DFT results

1. Bi2AuSb (R-3m, #166), (10-10) face, slab thickness = 5.0 Å: HSE06 (remark: doubtful: it includes the strain energy of another functional's geometry) surface energy 0.21 J m-2
2. Ru2Cr (C2/m, #12), (100) face, slab thickness = 4.6 Å: PBEsol surface energy 3.15 J m-2
3. Co2RhIr (I-4m2, #119), (100) face, slab thickness = 3.6 Å: vdW-DF-cx (remark: doubtful: it includes the strain energy of another functional's geometry) surface energy 3.23 J m-2
4. Al3NiCa3Si2 (P-62m, #189), (10-10) face, slab thickness = 17.7 Å: HSE06 (remark: doubtful: it includes the strain energy of another functional's geometry) surface energy 1.13 J m-2